At the PBEsol level, a V$_7$W$_2$Mo$_2$(001) slab (C2/m) (5.7 Å thick) shows a DOS near E$_F$ (about ±0.2 eV) of 1.056 states/eV per atom.

At the PBEsol level, BaSr$_3$V$_2$O$_8$ (Amm2) shows an E$_f$ of -2.86 eV/atom.

At the r2SCAN level, a Rh$_5$Ge$_2$Si(100) slab (Pbam) (13.4 Å thick) shows a surface formation energy of 1.69 J/m^2.

At the r2SCAN level, SrCa$_5$Se$_6$ (P$\bar{6}$2m) shows an effective mass of electrons of 0.53 m_e.